TlLi<sub>2</sub>BiCl<sub>6</sub> [R-3], P = 2 GPa | DFT-PBEsol | CBM effective mass 0.65 m_e
Cd<sub>2</sub>TaN<sub>3</sub> [C2/m], +0.8% [100] uniaxial strain | hybrid DFT (HSE06) (remark: doubtful) | CBM effective mass 0.78 m_e
LiLuO<sub>2</sub> [I4<sub>1</sub>/amd], +0.75% isotropic strain within the (110) plane | TASK | CBM effective mass 0.48 m_e
Mg<sub>3</sub>Y<sub>2</sub>LuN<sub>3</sub>O<sub>3</sub> [C2/m] | r2SCAN+D3(BJ) | CBM effective mass 0.28 m_e
C5FeO5 [C2/c], at 1 GPa | r2SCAN+D3(BJ) (remark: doubtful: two programs disagree under rVV10) | CBM effective mass 3.62 m_e
ordered K0.25Rb0.75LiTe [I4mm], biaxially strained by -1.5% in the (001) plane | WC | CBM effective mass 0.23 m_e
body-centered cubic Ar | rMS-RPBEl | CBM effective mass 0.63 m_e [measured: Ar (solid, Fm-3m): electron mass 0.5 m_e (from Wannier series of Xe impurity, impurity exciton spectra)]
Ag<sub>2</sub>MgCl<sub>2</sub>Br<sub>2</sub> [Cmmm] | DFT-PBEsol | CBM effective mass 0.27 m_e
Mg<sub>2</sub>HgS<sub>2</sub>Te [Cmc2<sub>1</sub>] | DFT (r2SCAN) | CBM effective mass 0.23 m_e
CaTiP2O8 [C2/m] | DFT-PBEsol (remark: doubtful) | CBM effective mass 2.32 m_e
Ba<sub>2</sub>Ca<sub>2</sub>AsBiS [I4mm] | DFT-PBEsol | CBM effective mass 0.17 m_e
M'-LuTaO<sub>4</sub> [P2/c], +1.5% isotropic strain within the (010) plane | DFT (r2SCAN) | CBM effective mass 2.03 m_e
Mg<sub>2</sub>PbZnS<sub>4</sub> [P3m1], with the lattice vectors of Mg<sub>2</sub>HgZnS<sub>4</sub> | DFT (LDA) | CBM effective mass 0.60 m_e
LiGaGeO4 [I-4] | DFT (r2SCAN) | CBM effective mass 0.43 m_e
AgGaSe2 [Ibam] | r2SCAN+D3(BJ) | CBM effective mass 0.36 m_e
Ga6PAs5 [R3] | SCAN+rVV10 | CBM effective mass 0.05 m_e
RbBr [R3m] | DFT (LDA) | CBM effective mass 0.35 m_e
HfSn<sub>4</sub>Se<sub>10</sub> [P-3m1] | DFT (LDA) | CBM effective mass 0.39 m_e
KMg<sub>4</sub>PAs<sub>2</sub> [P4/mmm] | DFT (r2SCAN) | CBM effective mass 0.40 m_e
C<sub>14</sub>H<sub>14</sub>N<sub>4</sub>O<sub>4</sub> [P-1], (100)-plane biaxial strain: +4.5%, cell clamped out of plane | rVV10 (remark: doubtful) | CBM effective mass 5.54 m_e
wurtzite CdTe [P6<sub>3</sub>mc] | DFT (r2SCAN) | CBM effective mass 0.09 m_e [measured: CdTe (zincblende, F-43m): electron mass 0.1 m_e (300 K)]
NaBrF [I4/mmm], with the lattice vectors of NaClF | hybrid DFT (HSE06) | CBM effective mass 0.76 m_e
BiGaSeO<sub>6</sub> [P312], with the lattice vectors of BiGaTeO<sub>6</sub> | MS2 | CBM effective mass 0.40 m_e
BaMo2O4 [Imma] | DFT (r2SCAN) (remark: doubtful) | CBM effective mass 1.12 m_e